Task: estimate the RPBE result for interstitial N at the coincidence interface of tetragonal MoSi2(110) with N-terminated WC-type TaN(0001) (areal solute density 1/0.71 nm⁻², commensurate 4:9 surface cells, θ = 0.1°, ε(TaN) = 2.8%, 2.5%) (remark: not checked against measurements; an idealized interface, with no sites tried inside the TaN).
Answer: segregation energy of the most favorable segregation site, with respect to an interstitial site in bulk MoSi₂ (negative for binding) -3.33 eV

Task: estimate the r²SCAN result for interstitial O at the metastable form of the coincidence interface of tetragonal MoSi2(110) with O-terminated α-quartz SiO2(0001) (areal solute density 1/1.59 nm⁻², commensurate 9:7 surface cells, θ = 19°, ε(SiO₂) = 4.4%, 4%) (remark: not checked against measurements; an idealized interface, with no sites tried inside the SiO2; the partner has distorted; the clean interface may be only metastable; the host has moments that may be an artifact).
Answer: segregation energy of the most favorable segregation site, with respect to an interstitial site in bulk MoSi₂ (negative for binding) -5.34 eV

Task: estimate the GGA-PBEsol result for interstitial C at the coincidence interface of tetragonal MoSi2(110) with Ti(0001) (one solute atom per 0.71 nm², matched at 4:9 surface cells, rotated by 0.1°, Ti strained by 2.8% and 2.5%) (remark: not checked against measurements; an idealized interface, with no sites tried inside the Ti).
Answer: segregation energy of the most favorable segregation site, with respect to an interstitial site in bulk MoSi₂ (negative for binding) -5.14 eV

Q: What does r²SCAN give for the t-MoSi₂(110)/Si-terminated 3C-SiC(111) coincidence interface containing interstitial F (areal solute density 1/0.71 nm⁻², commensurate 4:9 surface cells, θ = 0.1°, ε(SiC) = -2%, -2.3%) (remark: not checked against measurements; an idealized interface, with no sites tried inside the SiC)?
A: The segregation energy of the most favorable segregation site, with respect to an interstitial site in bulk MoSi₂ (negative for binding) is -4.80 eV.

Q: What does GGA-PBEsol give for interstitial F at the (112)[11̄0] symmetric tilt grain boundary in C11b MoSi₂ (A = 0.82 nm² per solute) (remark: not checked against measurements)?
A: The segregation energy of the most favorable segregation site, with respect to an interstitial site in bulk MoSi₂ (negative for binding) is -3.38 eV.